First-principles data

## amorphous SiO2 with 4.1 F per nm², Mo(CO)6 adsorbed, 1.45 nm² cell
transition-state theory on r²SCAN+rVV10 results
remark: not checked against measurements; one patch of a glass that a learned potential made; the slab has a lower form
Arrhenius parameter E_a of molecular desorption at 250 °C: 0.54 eV
base-10 logarithm of the Arrhenius A factor for non-dissociative desorption in s⁻¹ at 250 °C: 17.2
lg(k_des/s⁻¹), molecular desorption, T = 150 °C: 10.7
lg(k_des/s⁻¹), molecular desorption, T = 250 °C: 11.9
lg(k_des/s⁻¹), molecular desorption, T = 350 °C: 12.8

## amorphous Si3N4 with 4.3 NH2 and 4.3 NH per nm², HfCl4 adsorbed on a full inhibitor layer of methanesulfonic acid (bound by MeSO3H + NH2* → CH3SO3* + NH3; 3.4 per nm²), 1.16 nm² cell
transition-state theory on rev-vdW-DF2//r²SCAN+rVV10 results
remark: not checked against measurements; one patch of a glass that a learned potential made; the slab has a lower form; with estimated vibrations
Arrhenius parameter E_a of molecular desorption at 250 °C: 1.13 eV
lg(k_des/s⁻¹), molecular desorption, T = 150 °C: 4.3
lg(k_des/s⁻¹), molecular desorption, T = 250 °C: 6.9
lg(k_des/s⁻¹), molecular desorption, T = 350 °C: 8.6

## bare Ru(10-10), MoO2Cl2 adsorbed, 0.92 nm² cell
transition-state theory on rev-vdW-DF2//r²SCAN+rVV10 results
remark: this method missed its lab check on desorption; its electronic state is in doubt; r2SCAN+rVV10's magnetism here may be an artefact
Arrhenius parameter E_a of molecular desorption at 250 °C: 4.35 eV
lg(k_des/s⁻¹), molecular desorption, T = 150 °C: -33.9
lg(k_des/s⁻¹), molecular desorption, T = 250 °C: -23.9
lg(k_des/s⁻¹), molecular desorption, T = 350 °C: -17.2
lg(k_des/s⁻¹), molecular desorption, T = 450 °C: -12.4

## clean W(110) surface, tricarbonyl(cycloheptatriene)molybdenum adsorbed on a full inhibitor layer of trimethoxy(propyl)silane (bound by Si(nPr)(OMe)3 → SiC5H13O2* + CH2O* + ½ H2; 2.0 per nm²), less one molecule per cell,, 1.48 nm² periodic slab model
transition-state theory on rev-vdW-DF2//r²SCAN+rVV10 results
remark: not checked against measurements; the adsorbed molecule has taken so much charge that it has all but reacted; the reference layer relaxed to a lower form; with estimated vibrations
Arrhenius parameter E_a of molecular desorption at 250 °C: 5.19 eV
lg(k_des/s⁻¹), molecular desorption, T = 150 °C: -40.2
lg(k_des/s⁻¹), molecular desorption, T = 250 °C: -28.4
lg(k_des/s⁻¹), molecular desorption, T = 350 °C: -20.4